First-principles data

[Ru(C₂H₆O₇P₂)(H₂O)₄](aq), octahedral, singlet, ligand bound by 2 phosphoryl O, protonated at alcohol O and phosphoryl O ×2; ligand, in any protonation state: 1-hydroxyethane-1,1-diphosphonate; ωB97M-V/SMD//B3LYP-D4 with no outer waters; Wiberg bond order from Ru to the ligand's phosphoryl O: 0.32; lowest Wiberg bond order from Ru to water: 0.27; highest Wiberg bond order from Ru to water: 0.30